Simulation summary

(110)-oriented Sc5MnCu4 surface (P4/mmm, no. 123), 9.0 Å thin film
functional: HISS
work function Φ: 3.5 eV

(001)-oriented Ta2Mn surface (I4/mmm, no. 139), 4.8 Å thin film
functional: r2SCAN+SOC
work function Φ: 3.9 eV

Mg3Ni2In2 (R-3m), (10-11) surface, 11.5 Å film
functional: BEEF-vdW
remark: doubtful: the cells may differ in a second way, such as a distortion that only some of them made, so their differences needn't come from the stated change
work function Φ: 3.7 eV

Pt3SSe2Te3 (Cm, no. 8), atomically thin sheet, 2L
functional: rVV10
remark: doubtful
work function Φ: 5.5 eV